Simulation summary

At the r2SCAN level, rhombohedral YKTe₂ (R3m, #160) shows a calculated band gap of 1.74 eV. At the HSE06 level, monoclinic AlIn₃NP₃ (Cm, #8) shows a calculated band gap of 0.19 eV. According to rSCAN, LuAlTa2O8 (Cmmm) (on the lattice of ScAlTa2O8) has a calculated band gap of 2.99 eV. At the HSE06 level, hexagonal calcium carbodiimide (P6₃/mmc, #194) shows a calculated band gap of 4.81 eV. At the AM05 level, elemental ruthenium (-2% [1-100] uniaxial strain) shows a calculated band gap of 0.00 eV. When unstrained Ru (hexagonal, P63/mmc) is measured, the band gap is 0 eV (a metal, no gap). According to LDA, monoclinic Sn₂GeSTe₂ (Cm, #8) has a calculated band gap of 0.17 eV. According to HSE06, Cd2Pb2SSe3 (P3m1) has a calculated band gap of 1.69 eV. According to LDA, tetragonal MgHg₂BeTe₄ (I-4, #82) has a calculated band gap of 0.76 eV. According to HSE06, orthorhombic Ru₄Sr₂Si₃Ge (Amm2, #38) (at a pressure of 2.5 GPa) has a calculated band gap of 0.00 eV. At the vdW-DF-cx level, SrLaCu2Sb2 (P-3m1) shows a calculated band gap of 0.00 eV. At the HSE06 level, D019 AlZr₃ shows a calculated band gap of 0.00 eV. When AlZr3 (Pm-3m) is measured, the band gap is 0 eV (a metal, no gap). At the B1WC level, rhombohedral ZnCdMg₂Te₄ (R3m, #160) shows a calculated band gap of 2.07 eV. At the HSE06 level, orthorhombic Bi₂AlIn (Pmmn, #59) shows a calculated band gap of 0.00 eV. According to HSE06, tetragonal AlAuSe₂ (P-4m2, #115) has a calculated band gap of 0.70 eV. At the HSE06 level, rhombohedral indium gallium zinc oxide (R3m, #160) (shear strain of +4.5% between the [0001] and [11-20] directions) shows a calculated band gap of 2.93 eV. Experimentally, unstrained InGaZnO4 (R-3m) has a band gap of 3.5 eV (single crystal). At the HSE06 level, monoclinic AlNaS₂ (C2, #5) shows a calculated band gap of 4.36 eV.